{"formula": "intermetallic Ba₆AgAu₃", "sg": "P2₁/m, No. 11", "xc": "DFT (r2SCAN)", "mean Bader charge (Ba) [e]": 1.07, "mean Bader charge (Ag) [e]": -1.44, "mean Bader charge (Au) [e]": -1.65}
{"formula": "manganese palladium telluride Mn₃Pd₂Te₈", "sg": "C2/m, No. 12", "xc": "r2SCAN+rVV10", "mean Bader charge (Mn) [e]": 0.87, "mean Bader charge (Pd) [e]": -0.08, "mean Bader charge (Te) [e]": -0.31}
{"formula": "Y₁₀Ge₃Sb₃", "sg": "P6̄2m, No. 189", "xc": "DFT (r2SCAN)", "mean Bader charge (Y) [e]": 1.34, "mean Bader charge (Ge) [e]": -2.27, "mean Bader charge (Sb) [e]": -2.12}
{"formula": "intermetallic Au₆In", "sg": "R3̄, No. 148", "xc": "DFT (r2SCAN)", "mean Bader charge (Au) [e]": -0.12, "mean Bader charge (In) [e]": 0.73}
{"formula": "cobalt aluminum silicide Co₄Al₅Si", "sg": "C2/m, No. 12", "xc": "DFT (r2SCAN)", "mean Bader charge (Co) [e]": -2.32, "mean Bader charge (Al) [e]": 1.85, "mean Bader charge (Si) [e]": 0.01}
{"formula": "nickeline (NiAs)", "sg": "P63/mmc", "xc": "DFT (r2SCAN)", "mean Bader charge (Ni) [e]": 0.14, "mean Bader charge (As) [e]": -0.14}
{"formula": "calcium phosphide CaP", "sg": "P6̄m2, No. 187", "xc": "DFT (r2SCAN)", "mean Bader charge (Ca) [e]": 1.42, "mean Bader charge (P) [e]": -1.42}
{"formula": "intermetallic Y₃MgIr₂", "sg": "P4/mmm, No. 123", "xc": "DFT (r2SCAN)", "mean Bader charge (Y) [e]": 1.55, "mean Bader charge (Mg) [e]": -0.40, "mean Bader charge (Ir) [e]": -2.13}